DFT results

Compound & Symmetry & System & Functional & Remark & Result \\
\hline
α-quartz SiO2 & P3221 & F on O's site next to S on O's site, net spin 1 μB at charge 0 and 0 μB at charge -1, in a metastable form at charge 0 & HISS & it has rearranged away from the named sites; one charge is never the lowest (negative U); one vibration describes it poorly; such values missed their lab check & S$_{HR}$ in charge state 0, from the geometry of charge state -1 83; effective phonon energy at charge 0, 0/-1 configuration coordinate 20 meV; S$_{HR}$ in charge state -1, from the geometry of charge state 0 110; effective phonon energy at charge -1, 0/-1 configuration coordinate 31 meV; free-to-bound emission linewidth at 0 K (hole capture in charge state -1) 0.50 eV \\
β-gallium oxide & - & P atom occupying an O lattice site, O site surrounded by 3 Ga atoms averaging 1.91 Å away, m$_{tot}$(q = +3) = 0 μB, m$_{tot}$(q = +2) = 1 μB, q = +3 not in its ground-state configuration & HISS & it has rearranged away from the named sites; one charge is never the lowest (negative U); one vibration describes it poorly; from an extrapolated curve; such values missed their lab check & S$_{HR}$ in charge state +2, from the geometry of charge state +3 58 \\
monoclinic hafnium oxide & - & interstitial Fe, spin-polarized, total moment 3 μB at charge state +1 and 2 μB at charge state 0 & HISS & one vibration describes it poorly; such values missed their lab check & S$_{HR}$ in charge state +1, from the geometry of charge state 0 69; effective phonon energy at charge +1, +1/0 configuration coordinate 17 meV; effective phonon energy at charge 0, +1/0 configuration coordinate 20 meV \\
InGaZnO$_4$ (IGZO) & P2/m, No. 10 & defect pair of a Li atom occupying a Zn lattice site and a Li atom occupying a Zn lattice site, cation-ordered structure, total magnetic moment 0 μB for q = 0 and 1 μB for q = -1, metastable configuration at q = -1 & DD-r²SCAN & one vibration describes it poorly; from an extrapolated curve; such values missed their lab check & S$_{HR}$ in charge state 0, from the geometry of charge state -1 30; S$_{HR}$ in charge state -1, from the geometry of charge state 0 110 \\